DFT results

We ran r2SCAN on Al2Mo3GeSi3 (C2, #5) and found that its Bader partial charge averaged over Mo sites is -0.37 e, its Bader partial charge averaged over Al sites is 1.74 e, its Bader partial charge averaged over Ge sites is -0.28 e and its Bader partial charge averaged over Si sites is -0.69 e.
We ran r2SCAN+rVV10 on AgNaCsBr3 (P21/m, #11) and found that its Bader partial charge averaged over Cs sites is 0.84 e, its Bader partial charge averaged over Na sites is 0.87 e, its Bader partial charge averaged over Ag sites is 0.43 e and its Bader partial charge averaged over Br sites is -0.71 e.
When Th3Ce3O11 (Pm, #6) is calculated with r2SCAN+U, the Bader partial charge averaged over Ce sites is 2.22 e, the Bader partial charge averaged over Th sites is 2.77 e and the Bader partial charge averaged over O sites is -1.36 e.
When IrLa2Ge2 (C2/m, #12) is calculated with r2SCAN, the Bader partial charge averaged over La sites is 1.49 e, the Bader partial charge averaged over Ir sites is -1.42 e and the Bader partial charge averaged over Ge sites is -0.78 e.
When UCdPb2O6 (P21/c, #14) is calculated with r2SCAN, the Bader partial charge averaged over Pb sites is 1.40 e, the Bader partial charge averaged over Cd sites is 1.35 e, the Bader partial charge averaged over U sites is 2.92 e and the Bader partial charge averaged over O sites is -1.18 e.
When Ti4BaSe8 (R-3m, #166) is calculated with r2SCAN+rVV10, the Bader partial charge averaged over Ba sites is 1.52 e, the Bader partial charge averaged over Ti sites is 1.68 e and the Bader partial charge averaged over Se sites is -1.03 e.
When Ru3Sc3Ge2P (P-62m, #189) is calculated with r2SCAN, the Bader partial charge averaged over Sc sites is 1.58 e, the Bader partial charge averaged over Ru sites is -0.62 e, the Bader partial charge averaged over Ge sites is -1.16 e and the Bader partial charge averaged over P sites is -0.56 e.
We ran r2SCAN on Fe4Y3B4C3 (I4/mmm, #139) and found that its Bader partial charge averaged over Y sites is 1.87 e, its Bader partial charge averaged over Fe sites is 0.19 e, its Bader partial charge averaged over B sites is 0.21 e and its Bader partial charge averaged over C sites is -2.39 e.